Calculated properties

Be₂Cd₃SSe₄ (Imm2); r2SCAN; atomic volume 23.0 Å^3/atom
AsRuSe (P2₁); PET-OMAD-S (machine-learned potential); lowest zone-center optical phonon frequency (negative if imaginary) 104.6 1/cm
CrCsO₆S (P312), magnetic ordering: UUD; HSE06; calculated VBM–CBM gap 2.19 eV
Cd₅S₄Se (I4/m), under uniaxial strain of +2% in the [001] direction; vdW-DF-C09; calculated VBM–CBM gap 0.00 eV
In2Ga5P7 (R3m), +1.5% uniaxial strain along [0001]; PBEsol; conduction-band effective mass 0.09 m_e
STeV (P2/m), ISPIN = 1; HSE06+D3(BJ); atomic volume 19.0 Å^3/atom
Al₆Ru₂Ta (Fmmm); r2SCAN; formation enthalpy -0.41 eV/atom
Ag3AsO3 (R3c); PBEsol; lowest zone-center optical phonon frequency (negative if imaginary) 47.76 1/cm